formula & symmetry & system & functional & mean-field Curie temperature by the fit to orders in HSE06 [K] & Curie-Weiss temperature by the fit to orders in HSE06 [K] \\
\hline
Zn$_{5}$Be$_{4}$Fe$_{3}$Si$_{6}$O$_{24}$ & #1 & transition: Curie & HSE06 fit to orders & 3 & -3 \\